Simulation summary

* cadmium iron oxide CdFeO2 [P4/mmm], 3 GPa: MACE-MPA-0 (machine-learned potential) volume 12.4 Å³/atom
* anti-K2NiF4-type Ca4Bi2O: HSE06@PBE computed band gap 1.64 eV
* BaCuTeF [P4/nmm]: DFT (LDA) (remark: doubtful) mean electronic relative permittivity 7.282, long-wavelength refractive index (mean over directions) 2.699
* rock-salt ZnTe [Fm-3m]: SCAN computed band gap 0.00 eV; vs observed: ZnTe (zinc blende, F-43m): band gap 2.25 eV